Relaxed structures from a DFT study of the aqueous cleavage of the Ti-O bond of Ti(OH)3-OTi(OH)3 (a cluster model of TiO2) by HF2⁻; 4 further explicit waters

They can include metastable forms and fragments. Learned potentials proposed many of the starting structures.

The reactants' complex (2 F, 15 H, 11 O and 2 Ti atoms, charge -1, singlet), relaxed in B3LYP-D4 in a continuum of water:
30
pbc="F F F"
O 1.394 -0.419 -2.964
Ti 1.507 -0.505 -1.15
O 0.765 -2.055 -0.499
O 3.242 -0.42 -0.62
O 0.547 0.851 -0.425
Ti -0.111 1.425 1.166
O 1.234 1.967 2.263
O -1.273 2.784 0.879
O -0.943 -0.032 1.922
F -2.531 -0.02 -2.025
F -1.149 -0.181 -3.867
O 1.226 -1.82 2.29
O -1.91 -1.654 -0.068
O -3.122 2.376 -1.044
O 3.199 0.031 2.105
H 0.503 -0.349 -3.382
H -0.22 -2.053 -0.387
H 3.405 -0.247 0.342
H 2.03 1.38 2.309
H -1.979 2.689 0.18
H -1.412 -0.639 1.295
H -1.782 -0.106 -3.023
H 1.182 -2.08 1.344
H 0.455 -1.214 2.366
H -2.202 -1.068 -0.816
H -2.588 -2.34 0.022
H -2.899 1.497 -1.443
H -3.039 3.01 -1.772
H 3.924 -0.103 2.733
H 2.547 -0.704 2.27

The products' complex (2 F, 15 H, 11 O and 2 Ti atoms, charge -1, singlet), relaxed in B3LYP-D4 in a continuum of water:
30
pbc="F F F"
O -0.245 3.593 -2.285
Ti -0.081 2.074 -1.288
O 1.305 2.218 -0.041
O -1.62 1.669 -0.423
O 0.358 0.711 -2.362
Ti 1.158 -2.04 0.105
O 0.084 -1.621 -1.129
O 1.161 -0.23 1.25
O 0.083 -2.698 1.529
F 2.884 -1.371 -0.329
F 1.768 -3.749 -0.372
O -2.471 -0.849 -0.837
O 3.771 1.154 -0.875
O -2.46 -1.777 1.813
O -1.178 0.638 2.235
H -0.907 4.287 -2.134
H 1.338 2.946 0.601
H -2.046 0.783 -0.608
H 0.303 -0.212 -1.963
H -1.56 -2.188 1.748
H 0.511 -2.944 2.364
H 1.407 0.6 0.78
H -1.559 -1.21 -1.01
H -1.737 -0.176 2.176
H 3.521 0.223 -0.703
H 2.963 1.646 -0.618
H -3.001 -1.073 -1.617
H -2.665 -1.538 0.884
H 0.299 0.006 1.697
H -1.384 1.129 1.413

An intermediate (2 F, 15 H, 11 O and 2 Ti atoms, charge -1, singlet), relaxed in B3LYP-D4 in a continuum of water:
30
pbc="F F F"
O 0.221 1.87 1.77
Ti -0.987 1.916 0.327
O -2.746 1.757 0.961
O -0.662 3.299 -0.569
O -0.717 0.416 -0.806
Ti 0.008 -1.094 -1.301
O -0.925 -1.455 -2.866
O 1.374 -1.101 0.453
O 1.138 -3.088 -1.716
F 1.56 -0.412 -2.127
F -0.972 -2.267 -0.191
O 2.656 1.331 0.616
O 1.786 2.373 -1.901
O -2.593 -0.993 1.669
O -0.098 -0.738 2.754
H 0.139 1.047 2.302
H -3.492 2.321 0.713
H 0.946 2.733 -1.544
H -1.582 -0.82 -3.19
H -2.796 -0.074 1.389
H 0.57 -3.875 -1.684
H 0.877 -1.072 1.308
H 2.524 1.745 -0.264
H 0.024 -1.19 3.602
H 1.582 -3.128 -2.577
H 1.596 1.435 -2.1
H 1.854 1.625 1.115
H -2.169 -1.416 0.895
H 1.933 -0.28 0.463
H -1.048 -0.866 2.499

An intermediate (2 F, 15 H, 11 O and 2 Ti atoms, charge -1, singlet), relaxed in B3LYP-D4 in a continuum of water:
30
pbc="F F F"
O -2.266 2.435 0.626
Ti -0.972 1.067 0.715
O 0.542 2.175 1.022
O -1.304 0.532 2.482
O 0.049 -0.407 0.261
Ti 1.553 -1.108 -0.497
O 1.22 -0.048 -2.088
O -2.594 -0.216 -0.058
O 0.718 -2.723 -1.017
F 2.23 -1.743 1.189
F 3.244 -1.562 -1.264
O -0.757 1.514 -1.48
O -1.854 -2.203 -1.7
O 0.873 -0.952 3.452
O 2.629 0.764 0.214
H -2.771 2.689 -0.159
H 0.468 3.132 0.897
H 0.041 0.997 -1.82
H 1.971 0.144 -2.668
H 3.169 0.563 0.994
H 1.227 -3.347 -1.557
H -3.343 0.244 -0.466
H -0.584 2.447 -1.673
H 1.918 1.391 0.538
H -0.908 -2.43 -1.493
H -1.839 -1.884 -2.615
H 0.104 -0.428 3.136
H 1.339 -1.227 2.636
H -2.323 -0.943 -0.688
H -1.78 1.126 3.082

An intermediate (2 F, 15 H, 11 O and 2 Ti atoms, charge -1, singlet), relaxed in B3LYP-D4 in a continuum of water:
30
pbc="F F F"
O 2.534 -1.72 -1.599
Ti 1.493 -1.177 -0.14
O -0.047 -2.091 -0.259
O 2.323 -1.42 1.506
O 1.226 0.558 -0.286
Ti -0.008 1.96 -0.635
O 0.397 2.5 1.374
O 0.757 3.159 -1.472
O -0.81 0.828 -2.181
F -1.788 2.467 -0.235
F -2.15 -1.122 -1.307
O -1.563 -0.818 2.831
O 1.138 -0.344 -3.628
O 0.819 0.5 2.999
O -3.015 0.208 0.778
H -2.089 -0.437 2.077
H -0.907 -1.743 -0.661
H 2.312 -2.28 1.956
H 0.571 1.733 2.018
H -0.11 0.409 -2.757
H -1.388 0.055 -1.859
H 3.446 -1.396 -1.68
H -2.679 1.096 0.542
H -1.347 -1.72 2.547
H 0.805 -0.973 -4.286
H 1.661 -0.889 -2.994
H -0.049 0.019 2.975
H -0.223 3.105 1.811
H 1.444 -0.124 2.57
H -2.753 -0.344 -0.006

An intermediate (2 F, 15 H, 11 O and 2 Ti atoms, charge -1, singlet), relaxed in B3LYP-D4 in a continuum of water:
30
pbc="F F F"
O 1.939 1.731 2.359
Ti 1.197 0.776 0.972
O 2.372 0.237 -0.41
O 1.136 2.651 -0.184
O -0.555 0.784 0.699
Ti -2.134 -0.056 0.089
O -3.209 0.724 1.41
O -0.883 -1.298 -1.229
O -2.407 1.033 -1.335
F -0.445 2.496 -2.143
F -3.43 -1.364 -0.271
O -1.44 -1.615 1.581
O 0.98 -2.932 -0.061
O 1.182 -0.953 1.808
O 0.788 0.234 -2.696
H 1.435 2.356 2.904
H 2.737 -0.658 -0.326
H 0.508 2.624 -0.984
H -4.076 0.33 1.586
H 1.761 -2.963 -0.635
H -1.67 1.63 -1.669
H -0.258 -1.938 -0.804
H -0.483 -1.469 1.798
H 0.332 1.109 -2.596
H 1.986 2.986 -0.507
H 1.194 -2.261 0.633
H -1.507 -2.536 1.285
H 1.809 -1.151 2.52
H -0.307 -0.746 -1.828
H 1.45 0.239 -1.966

The products' complex (2 F, 15 H, 11 O and 2 Ti atoms, charge -1, singlet), relaxed in B3LYP-D4 in a continuum of water:
30
pbc="F F F"
O -0.127 3.748 -2.345
Ti -0.4 2.194 -1.414
O -0.001 2.101 0.447
O -2.22 2.35 -1.054
O -0.464 0.737 -2.502
Ti 0.756 -1.883 -0.034
O -0.55 -1.467 -1.021
O 0.506 -0.31 1.434
O 2.114 -0.718 -0.781
F -0.126 -2.894 1.346
F 1.421 -3.451 -0.815
O -2.79 -0.264 -0.024
O 1.79 1.776 -1.453
O -1.916 -1.173 2.489
O 2.7 -2.308 1.517
H -0.045 4.613 -1.911
H -0.752 2.351 1.007
H -2.602 1.52 -0.691
H -0.481 -0.149 -2.04
H -1.474 -1.994 2.189
H 2.987 -0.827 -0.375
H 0.382 0.601 1.037
H -2.01 -0.724 -0.433
H 2.662 -3.2 1.898
H 2.297 2.304 -0.818
H 1.95 0.807 -1.192
H -3.568 -0.715 -0.385
H -2.368 -0.845 1.679
H -0.31 -0.47 1.963
H 2.638 -1.714 2.282

The reactants' complex (2 F, 15 H, 11 O and 2 Ti atoms, charge -1, singlet), relaxed in B3LYP-D4 in a continuum of water:
30
pbc="F F F"
O 0.746 -0.147 -1.645
Ti -0.53 1.246 -0.661
O -1.145 1.401 -2.8
O 0.65 2.543 -0.793
O -0.082 0.518 0.971
Ti 0.196 -0.983 1.937
O 0.147 -2.571 1.053
O -0.247 -1.037 3.756
O 2.052 -0.754 2.148
F -0.419 -2.428 -1.482
F 3.025 2.571 -0.397
O -2.13 -1.146 1.808
O -2.075 2.206 -0.289
O -1.969 -0.543 -0.865
O 3.056 -0.035 -0.348
H 1.643 -0.163 -1.19
H -1.505 2.265 -3.057
H -0.425 1.216 -3.425
H -0.053 -2.59 0.072
H 0.463 -0.866 4.394
H 2.57 -1.485 2.519
H 0.402 -1.088 -1.647
H -2.309 -0.927 0.863
H -2.56 -0.441 2.318
H 1.702 2.583 -0.619
H -2.934 1.767 -0.198
H -1.473 -1.374 -1.159
H -2.69 -0.407 -1.498
H 2.768 -0.289 0.56
H 3.125 0.959 -0.33

The reactants' complex (2 F, 15 H, 11 O and 2 Ti atoms, charge -1, singlet), relaxed in B3LYP-D4 in a continuum of water:
30
pbc="F F F"
O 1.691 -0.779 -2.066
Ti -0.626 1.876 -1.148
O -0.07 1.194 -2.833
O 1.353 2.613 -0.895
O -0.479 1.075 0.596
Ti 0.064 -0.282 1.577
O 0.101 -1.648 -0.099
O -0.252 0.331 3.313
O 1.881 -0.185 1.474
F -2.374 -1.67 -0.865
F 3.091 0.868 -0.566
O 0.289 -2.342 2.59
O -1.319 3.381 -1.187
O -2.44 0.786 -1.317
O -2.038 -1.061 1.596
H 2.312 -0.207 -1.545
H 0.121 1.781 -3.579
H 2.094 1.916 -0.756
H -0.799 -1.746 -0.516
H 0.113 -0.127 4.085
H 2.373 0.22 0.705
H 1.082 -0.124 -2.483
H 0.857 -2.341 3.377
H 0.683 -2.993 1.988
H 1.446 3.263 -0.183
H 0.716 -1.352 -0.834
H -2.428 -0.225 -1.183
H -2.96 0.961 -2.116
H -2.327 -1.359 0.686
H -2.154 -1.823 2.183
